Simulation summary

Formula, Space group, System, Functional, Density of states within about 0.4 eV of the Fermi level [states/eV per atom]
NbRh, P4/mmm, "W_{Nb}, W doping level: 25%", hybrid DFT (HSE06), 0.645
Ba8AuN2, P-1, -, DFT (PBEsol), 0.928
Sc4Ga5Al, P4/m, "neutral Al-on-Ga antisite (9-fold site), 30-atom cell", v2-sregTM, 0.472
Sr2Cu4AsSb3, P-4m2, -, HSEsol, 0.251